According to ωB97M-V//ωB97X-D3(BJ), the Cr(CO)₄(PF₃) + CO⁺ product channel in the gas-phase dissociation of Cr(CO)₅(PF₃)⁺ (remark: not checked against measurements; far from the other functionals; the double hybrid and the other functionals disagree) has a dissociation energy (T = 0 K) of 8.06 eV.
At the ωB97M-V//ωB97X-D3(BJ) level, the gas-phase dissociation MnEt(CO)5⁻ → MnEt(CO)4⁻ (rearranged) + CO (remark: not checked against measurements) shows a dissociation energy (T = 0 K) of -0.03 eV.
At the ωB97M-V//ωB97X-D3(BJ) level, the gas-phase dissociation Ti(NHMe)(NMe2)3⁻ → Ti(NMe2)3 + NHMe⁻ (remark: not checked against measurements) shows a dissociation energy (T = 0 K) of 3.55 eV.
According to ωB97M-V//ωB97X-D3(BJ), the gas-phase dissociation S(OEt)2⁺ → S(OEt) + OEt⁺ (rearranged) (remark: not checked against measurements) has a dissociation energy (T = 0 K) of 1.08 eV.
At the ωB97M-V//ωB97X-D3(BJ) level, the gas-phase dissociation CrO2(NMe2)2⁺ → CrO2(NMe2)⁺ + NMe2 (remark: not checked against measurements; the double hybrid and the other functionals disagree; spin-contaminated) shows a dissociation energy (T = 0 K) of 3.46 eV.
According to ωB97M-V//ωB97X-D3(BJ), the gas-phase dissociation CuF(hfac)⁺ → Cu(hfac) + F⁺ (hfac: hexafluoroacetylacetonato) (remark: not checked against measurements; the double hybrid and the other functionals disagree; a ground state's spin is unsure) has a dissociation energy (T = 0 K) of 10.96 eV.